Calculated properties

a-GaZnO (Ga:Zn = 2:1), metal atom (of those within 4 Å) whose 1s level changes most at an O vacancy (charge +2); HSE06 ΔSCF on r2SCAN geometries (remark: not checked against measurements; a learned potential made the glass; without the cell's charged background, about 0.2 eV higher per unit of positive charge; some sites include a lasting rearrangement of the glass); site-averaged Zn 2p CLS (4 Zn sites, site BE minus mean Zn BE in the defect-free film) 0.23 eV; Zn 2p CLS (min. of 4 Zn sites, site BE minus average Zn BE in the defect-free film) -0.46 eV; Eb(Zn 2p, highest of 4 Zn sites) − Eb(Zn 2p, defect-free film mean) 0.65 eV
InGaZnO4 (amorphous, low density, 5.53 g/cm³), Zn atom (neighbours O at 1.88, 1.88, 1.95 and 2.03 Å; nearest metal In at 2.96 Å; 3.88 Å from the defect) at interstitial H (charge +1; as a hydroxyl; nearest metals Zn at 2.4 Å, In at 2.6 Å, In at 2.7 Å, Ga at 2.9 Å and In at 3.4 Å); r2SCAN ΔSCF (remark: not checked against measurements; a learned potential made the glass; includes a lasting rearrangement of the glass; without the cell's charged background, about 0.2 eV higher per unit of positive charge); zinc 2p core-level binding energy minus its mean value in the film without defects -0.25 eV
amorphous Ga-Zn oxide (Ga:Zn = 1:1), Zn atom (neighbours O at 1.81, 1.90 and 1.90 Å; nearest metal Zn at 2.92 Å; 2.35 Å from the defect) at an O vacancy (charge +2; the missing O was bonded to 1 Ga and 3 Zn; nearest metals Zn at 2.0 Å, Zn at 2.3 Å, Zn at 2.5 Å, Ga at 3.2 Å and Ga at 3.2 Å); r2SCAN ΔSCF (remark: not checked against measurements; a learned potential made the glass; includes a lasting rearrangement of the glass; without the cell's charged background, about 0.2 eV higher per unit of positive charge); zinc 2p core-level binding energy minus its mean value in the film without defects 0.83 eV
amorphous indium gallium zinc oxide with an atomic ratio of In:Ga:Zn = 5:1:6, Zn atom (neighbours O at 1.95, 1.99, 2.03 and 2.05 Å; nearest metal In at 3.02 Å; 2.24 Å from the defect) at interstitial H (charge +1; as a hydroxyl; nearest metals Zn at 2.2 Å, Zn at 2.5 Å, In at 2.6 Å, In at 2.7 Å and Ga at 2.9 Å); LAK ΔSCF on r2SCAN geometries (remark: not checked against measurements; a learned potential made the glass; without the cell's charged background, about 0.2 eV higher per unit of positive charge); zinc 2p core-level binding energy minus its mean value in the film without defects 0.40 eV
amorphous In-Zn oxide (In:Zn = 1:5), Zn atom (with a share of the trapped electrons; neighbours O at 1.96, 2.01 and 2.06 Å; nearest metal Zn at 2.48 Å; 3.6 Å from the defect) at interstitial H (charge -1; as a hydroxyl; nearest metals Zn at 2.4 Å, Zn at 2.5 Å, In at 2.6 Å, Zn at 2.7 Å and In at 2.9 Å); HSE06 ΔSCF on r2SCAN geometries (remark: not checked against measurements; a learned potential made the glass; it may ionize in a larger cell; metals trap two of the electrons, and in HSE06 such forms are almost never as stable as charge +1; without the cell's charged background, about 0.2 eV higher per unit of positive charge); zinc 2p core-level binding energy minus its mean value in the film without defects -0.33 eV